Crystal & Space group & System & Method & Density of states N(E) averaged over approximately E_F ± 0.2 eV [states/eV per atom] & Strain energy per atom [meV per atom] & Average of the two in-plane principal stresses (tension taken as positive) [GPa] \\
\hline
rhombohedral Pt3Cu4 & R3m & +3% biaxial strain in the (10-10) plane, other dimensions held & GGA-PBEsol & 0.543 & 31.91 & 12.17 \\